Computed values

Calculations on the ligand transfer F* + Ga(NMe2)3 → NMe2* + GaF(NMe2)2, which hands NMe2 to a top Zn atom (originally bonded to 4 F and 1 O) on fluorinated wurtzite ZnO(10-10) with 11.9 F/nm² (surface area of 1.34 nm² per cell) with RPBE//r2SCAN+rVV10 (remark: not checked against measurements; its electronic state is in doubt; the path was followed in a higher electronic state; the surface is metastable, as it has a lower form) yield a reaction energy from the separated reactants to the adsorbed products, before desorption of 0.83 eV and an E_des of the gaseous product of -1.27 eV.
Calculations on the reaction N2H4* → NH2NH* + H* on Rh(111) precovered with 11.9 F per nm² (1.01 nm² cell) with r2SCAN+rVV10//rev-vdW-DF2 (remark: not checked against measurements; the slab's lower magnetic state isn't used) yield an energy of reaction with all species adsorbed separately of 1.26 eV.
With RPBE//r2SCAN+rVV10, we obtain for the etch step (*N)3SiF + HCl(g) → (*N)2SiClF + *NH (HCl breaking the Si-N back bond) on amorphous Si3N4 with 4.3 NH2 and 4.3 NH per nm² (at the Si that starts bonded to F at 1.60, N at 1.73, N at 1.76 and N at 1.78 Å, whose 1.73 Å bond breaks, 1.16 nm² cell) (remark: not checked against measurements; one patch of a glass that a learned potential made; one site of one small amorphous model; the surface is metastable, as it has a lower form) an E(product) − E(separated reactants) at the best site found of -0.83 eV.
Calculations on the etch step F2(g) → F (on a further Si) + F (on the site's neighbour Si), with the surface's P-Si and Si-Si parted (the first reaction of F2 near the Si-Si back bond of (*Si)2(*SiF)SiF; doped with P; P in place of a subsurface Si, two bonds from the site) on (100) silicon with a 2×1 dimer reconstruction and every dimer atom singly F-terminated (simulation cell of 1.18 nm²) with r2SCAN+rVV10 (remark: not checked against measurements; a state is metallic, and so sensitive to the k-mesh; for very heavy doping, and the dopant's effect is uncertain by about 0.1 eV) yield an energy of the product state with respect to the non-interacting reactants of -7.35 eV.
With PBE0-D3(BJ) on r2SCAN+rVV10 geometries, we obtain for the reaction Zn-O + H2O → Zn-OH + H-O of one molecule with one Zn-O bond in ZnSnO3 in non-crystalline form (attack at the Zn of one ZnO4 unit, on a typical 1.99 Å bond whose leaving O is shared by 4 Zn at 90°, 109° and 113° to it) (remark: the same calculation in r2SCAN+rVV10 missed its lab check on reaction energies; a learned potential made the glass; other bonds change too; the search is unsure in glasses with a metal; the energy may include a settling of the glass; the search may have missed a lower form) an energy of the product minus that of the free molecule plus the empty glass of 1.43 eV.
With rev-vdW-DF2 on r2SCAN+rVV10 geometries, we obtain for the reaction Si-O + CH3OH → Si-OCH3 + H-O of one molecule with one Si-O bond in amorphous SiO2 with one OH group to six Si (modelled as Si36O75H6) (at one 1.63 Å bond picked for a low transition state, with the attacked Si bonded to 4 O, and the leaving O to 2 Si at an angle of 138° to the bond) (remark: the same calculation in r2SCAN+rVV10 missed its lab check on reaction energies; the glass is a bond-switching model) an energy of the product minus that of the free molecule plus the empty glass of -0.19 eV.
Calculations on the reaction Al(N(CH3)2)Cl* → AlCl* + N(CH3)2* on Al/Cu-terminated η2-CuAl(001) (axes b < c < a) with r2SCAN+rVV10//rev-vdW-DF2 (remark: this method puts whole depositions too far uphill) yield an energy of reaction with all species adsorbed separately of 0.83 eV.
Calculations on the reaction C2H5* + H* → C2H6(g) (recombinative desorption) at two bonded surface atoms (Al-C2H5 and As-H) on otherwise bare AlAs(110) (A = 1.36 nm² per surface cell) with RPBE//r2SCAN+rVV10 (remark: not checked against measurements) yield a reaction energy to the separated products of -0.56 eV, a reaction energy to the adsorbed products, before desorption of -0.39 eV and a product desorption energy of -0.17 eV.